Computed values

Calculations on a substrate-free ZrO2 film with a thickness of 8 cation layers, cut parallel to the (011) plane of the polar Pca21 crystal (polar axis c, 1×2 cell, with 1 × (F⁻ added on the positive face and O replaced by F on the negative face) per 76 Å² cell) with PBEsol on r2SCAN+rVV10 geometries (remark: not checked against measurements; includes the effect of the field from its faces' net charge; the bare film is only metastable; it may have no barrier to the lower form; only metastable) yield a surface charge-pair formation energy E_f with respect to the clean film (per pair, HF in, H2O out, favorable if negative) of -4.214 eV.
With LDA on r2SCAN+rVV10 geometries, we obtain for a free-standing (011) film of 8 cation layers cut from polar orthorhombic (Pca21) HfO2 (polar axis c, with 2 H2O taken up on each face and 1 × (H⁺ taken off on the positive face and H⁺ added on the negative face) per 37 Å² cell) (remark: not checked against measurements; the bare film is only metastable) a change in total energy per cell when the adsorbate-free film takes up H2O (negative if stabilizing) of -8.423 eV.